{"compound": "bare Ge(100), with buckled dimers (p(2×2))", "system": "Al atom (in C2H6Al; bonded to 2 C, and to Ge of the surface) of reacted AlMe3 (split into C2H6Al (on Ge) and CH3 (on Ge)), coverage 0.78 per nm²", "method": "r2SCAN ΔSCF on r2SCAN+rVV10 geometries", "remark": "not checked against measurements; other products may be lower", "Al 2p3/2 binding energy shift relative to Al bonded to 3 C in gas-phase trimethylaluminum [eV]": -1.40, "initial-state part of the Al 2p3/2 shift (relative to Al bonded to 3 C in gaseous AlMe3) [eV]": 1.26, "final-state (screening) part of the Al 2p3/2 shift (relative to Al bonded to 3 C in gaseous AlMe3) [eV]": -2.66}
{"compound": "oxygen interstitial close to the amorphous HfO2/amorphous InGaZnO4 interface", "system": "0.5 Å into the amorphous HfO2 from interface 1, bonded to 1 O + 1 Zn at charge +2, bonded to 1 Hf + 1 In + 1 Zn at charge -2, Fermi level at the VBM of amorphous InGaZnO4, against O2 molecules", "method": "HISS", "remark": "one site in one model; includes a wider rearrangement of the stack; the defect moves or rebonds away from this site; not converged with the cell's size; its depth differs with its charge; not checked against measurements", "formation energy (q = -2) [eV]": 5.07}
{"compound": "aqueous conversion of [Zr(C2O4)2(H2O)4] (square antiprismatic, singlet, ligand bound by 4 carboxyl O) to [Zr(C2O4)2(H2O)3] (capped octahedral, singlet, ligand bound by 4 carboxyl O)", "system": "balanced by liquid water; ligand, in any protonation state: oxalate", "method": "LC-ωPBE-D3(BJ)/SMD//B3LYP-D4 with no outer waters", "remark": "not checked against measurements", "standard Gibbs free energy change at 25 °C [kJ mol⁻¹]": 6.0}
{"compound": "single Sn-for-Ni substitution 4.0 Å under the mixed Ni–Si termination of NiSi(111)", "system": "b < a < c setting", "method": "r2SCAN+rVV10 on rescaled rev-vdW-DF2 geometries", "remark": "the same calculation in rev-vdW-DF2 missed its lab check on pure metals; metastable, as a structure with a displaced host atom lies over 1 eV lower", "substitution energy (Sn taken from solid α-Sn, Ni returned to ferromagnetic solid Ni) [eV]": 4.07}
{"compound": "single hafnium atom substituted into the palladium lattice 1.9 Å beneath the (100) face", "method": "rev-vdW-DF2", "remark": "this method missed its lab check on pure metals", "E_sub (Hf replacing Pd, solid Hf and Pd as references) [eV]": -4.42, "energy of segregation from the corresponding site 3.9 Å deep to this site (negative if favorable) [eV]": -0.25}
{"compound": "gas-phase reaction [AlMe2(NMe2)]2 → 2 AlMe2(NMe2)", "method": "PBE0-D3(BJ)", "remark": "not checked against measurements", "reaction enthalpy for dissociation at 298 K [kJ mol⁻¹]": 229.7, "entropy change of the reaction at 298 K and 1 bar [J/(mol K)]": 227}
{"compound": "BH adsorbate on Mo(110)", "method": "optB88-vdW//rev-vdW-DF2", "remark": "the same calculation in rev-vdW-DF2 missed its lab check", "E_f (vs. BH3(g), H2(g)) [eV]": -1.51}
{"compound": "α-cristobalite SiO2(101) surface with 4.9 single silanol groups per nm²", "system": "band of the antisymmetric Si-H stretch of SiH2 bonded to I and O (one mode per cell) at the reacting site after the step O-H* + SiH2I2 → O-SiH2I* + HI, simulation cell of 1.6 nm²", "method": "DFT (PBEsol)", "remark": "such values missed their lab check in r2SCAN+rVV10; the product may have lower forms", "wave number (harmonic) [cm⁻¹]": 2203}
{"compound": "the reaction CH3NH* → CH2NH* + H* on Rh(111)", "method": "rev-vdW-DF2", "transition-state C–H bond length for the bond being broken [Å]": 1.50, "magnitude of the TS imaginary frequency with the slab atoms held fixed [cm⁻¹]": 833, "net Bader charge of the adsorbate at the transition state [e]": -0.20, "E_ZPE(TS) − E_ZPE(IS) [eV]": -0.15}
{"compound": "SiO2 on strained Si0.75Ge0.25(001), lattice-matched in-plane to Si", "system": "Si dangling bond (backed by two Si and one Ge, a centre of the Pb family) near the interface, 0.9 Å into the Si0.75Ge0.25 from interface 1, total charge 0, reaction: Si-H + HF → Si-F + H2", "method": "r2SCAN + harmonic transition-state theory", "remark": "one path at one site in one model; only H's modes are counted; no tunnelling; not checked against measurements", "factor by which the forward reaction is faster with hydrogen than with deuterium at 125 °C": 3.4, "factor by which the forward reaction is faster with hydrogen than with deuterium at 400 °C": 2.3}
{"compound": "amorphous TiO2 with 4.1×10¹⁴ OH/cm²", "system": "reaction [C2H5O]* + MoO2Cl2 → Cl* + [C2H5O]MoO2Cl at a full inhibitor layer of ethanol (bound by EtOH + OH* → C2H5O* + H2O; 4.1 per nm²), supercell area of 1.46 nm²", "method": "optB88-vdW//r2SCAN+rVV10", "remark": "not checked against measurements; one patch of a glass that a learned potential made", "overall energy change of reaction from isolated reactants to isolated products [eV]": 0.06}
{"compound": "reaction Ru(chd)(CO)3* + O* → Ru(chd)(CO)2* + CO2* on Ru(0001)", "system": "chd: 1,3-cyclohexadiene", "method": "RPBE//rev-vdW-DF2", "remark": "only an estimate, as no saddle converged", "E_TS − E_IS, with the reactants adsorbed separately as the initial state [eV]": 1.53}
{"compound": "gaseous YCl2(NCO)", "system": "name: dichloro(isocyanato)yttrium", "method": "binary-encounter-Bethe (BEB) theory on Hartree-Fock orbitals with an ωB97M-V threshold", "remark": "not checked against measurements; Hartree-Fock's electronic state may differ from DFT's", "Maxwellian electron-impact ionization rate coefficient at T_e = 2 eV [m³/s]": 2e-16, "Maxwellian electron-impact ionization rate coefficient at T_e = 3 eV [m³/s]": 2.1e-15, "Maxwellian electron-impact ionization rate coefficient at T_e = 5 eV [m³/s]": 1.6e-14, "Maxwellian electron-impact ionization rate coefficient at T_e = 10 eV [m³/s]": 9e-14}
{"compound": "substrate-free Hf0.5Zr0.5O2 film with a thickness of 6 cation layers, cut parallel to the (100) plane of the polar Pca21 crystal", "system": "c-axis polarization, alternating hafnium and zirconium planes, H2O uptake of 4 per 26 Å² per side", "method": "PBEsol on r2SCAN+rVV10 geometries", "remark": "the same calculation in r2SCAN+rVV10 missed its lab check", "surface energy γ (mean of both faces, relative to the crystal and free H2O at 0 K) [J/m2]": -1.06, "E_ads per H2O on the clean slab (negative if exothermic) [eV]": -1.037}
{"compound": "SiF4 adsorbed on amorphous Al2O3 with 7.2 OH per nm²", "system": "coverage 0.90 per nm², intact", "method": "rev-vdW-DF2//r2SCAN+rVV10", "remark": "not checked against measurements; one small patch, and a learned potential made the glass; the surface is metastable, as it has a lower form; a bond of the surface opens", "E_slab+ads − E_slab − E_ads,free [eV]": -0.88}
{"compound": "H-covered Si(001)-2×1", "system": "band of the bend of H bonded to two Si (the lower in wavenumber of 2 such; one mode per cell) at the reacting site after the step H* + H* → H2(g) (with both atoms from the first of two neighbouring top atoms that aren't dimerised (SiH-H and SiH-H); each site atom also has an outer H), 2.4 nm² cell", "method": "DFT (PBEsol)", "remark": "not checked against measurements; the product may have lower forms", "infrared intensity per cell for polarization perpendicular to the surface [km/mol]": 0.0}